Calculated properties

r²SCAN+rVV10 shifted to the HSE06 gap predicts that Tl2SI6 (Fm-3m) has a RI (long-wavelength limit) of 3.28, a high-frequency dielectric constant of 10.8, a RI at 589 nm of 3.44, a threshold energy for direct absorption of 1 per micrometer of 1.15 eV, a calculated optical absorption onset relative to Eg of 0.41 eV and a threshold energy for direct absorption of 10 per micrometer of 1.52 eV.
r²SCAN+rVV10 shifted to the HSE06 gap gives Cu3Cs5I2Cl6 (Cmcm, #63) a RI (long-wavelength limit) of 1.80, a high-frequency dielectric constant of 3.24, a RI at 589 nm of 1.84, a birefringence in the long-wavelength limit of 0.024, a birefringence Δn at 589 nm of 0.031 and an Abbe number of 27.
r²SCAN+U shifted to the HSE06 gap gives Li4VB2O6 (Pnnm, #58) a RI (long-wavelength limit) of 1.66, a high-frequency dielectric constant of 2.77, a RI at 589 nm of 1.68, a birefringence in the long-wavelength limit of 0.066, a birefringence Δn at 589 nm of 0.069 and an Abbe number of 55.
r²SCAN shifted to the HSE06 gap predicts that Nb2Sr4O9 (Immm, #71) has a RI (long-wavelength limit) of 1.98, a high-frequency dielectric constant of 3.92, a RI at 589 nm of 2.03, a birefringence in the long-wavelength limit of 0.016, a birefringence Δn at 589 nm of 0.018 and an Abbe number of 30.